Simulation summary

crystal  symmetry  system  lab value  theory  remark  result
HfZr$_{2}$TiSi$_{4}$  Pm, No. 6  -  -  PBE  -  cell length a 6.892 Å; b-axis lattice constant 3.763 Å; unit cell dimension c 10.45 Å; crystal density 6.386 g/cm^3; average nearest-neighbour interatomic distance 2.573 Å; ∠(a, c) of the conventional cell 90.47 deg
tellurium  C2/m, No. 12  -  -  PBE  -  ⟨v$_{F}$⟩ 8.678 10⁵ m/s; energy difference ΔE with respect to the P3221 phase 26.41 meV per atom
Pb2BiTaO6  Amm2  +2.4% biaxial strain in the (001) plane  -  HSE06@PBE  -  computed band gap E$_{g}$ 2.80 eV
germanium phosphide  -  sheet, -2.4% in-plane biaxial strain  -  PBEsol  -  electron affinity 3.89 eV
WSSe  -  sheet  -  PBE  doubtful  electron affinity 4.06 eV
Ni$_{3}$Sn  R$\bar{3}$m, No. 166  lattice fixed to that of Ni$_{3}$Fe  -  LDA  -  electronic density of states near the Fermi level (within about 0.2 eV) 1.291 states/eV per atom; ⟨v$_{F}$⟩ 2.260 10⁵ m/s; spin polarization near the Fermi level -36.07 %; largest single-site spin moment (m$_{max}$) 0.344 μB
ZrSi$_{3}$C$_{2}$Ge$_{2}$  P3m1, No. 156  -  -  PET-MAD-S 1.6 (machine-learned potential)  -  ΔH$_{f}$ 0.14 eV atom⁻¹
Pt2Mo-type VNi$_{2}$  -  [100] axis strained uniaxially by +2%  -  SCAN  -  computed band gap E$_{g}$ 0.00 eV
CaHfO$_{2}$F$_{2}$  R3m, No. 160  -  -  SevenNet-0 (machine-learned potential)  -  B$_{0}$ 129 GPa
GaAlBN$_{3}$  Cm, No. 8  -  -  LDA  doubtful: it includes the strain energy of another functional's geometry  ΔH$_{f}$ -0.82 eV atom⁻¹
technetium mononitride  P6$_{3}$/mmc, No. 194  -  -  PBEsol  -  volume per atom 9.4 Å³ per atom
Sc$_{2}$GeSiO$_{7}$  Cm, No. 8  -1.5% (001) biaxial strain  -  rigid-ion Morse (force field)  -  volume per atom 11.9 Å³ per atom
HSnPO3  -  sheet, +2.25% uniaxial strain in its plane, at right angles to a shortest lattice vector, other dimensions held  -  HSE06@PBE  -  computed E$_{g}$^dir 5.354 eV
Hf$_{3}$Zr$_{2}$C$_{5}$  R$\bar{3}$m, No. 166  [0001] axis strained uniaxially by +1%  -  PBE  -  electronic density of states near the Fermi level (within about 0.2 eV) 0.143 states/eV per atom; energy relative to the unstrained structure 1.646 meV per atom; uniaxial stress σ (positive in tension) 4.205 GPa
GaAl$_{3}$As$_{3}$P  R3m, No. 160  -  -  GW (G0W0 from PBEsol)  -  computed E$_{g}$^dir 2.272 eV
wurtzite CdSe  P63mc  -1.2% biaxial strain in the (0001) plane  unstrained CdSe (P63mc): electron mass 0.13 m_e (at Γ)  PBE+D3(BJ)  -  electron effective mass m* 0.07 m₀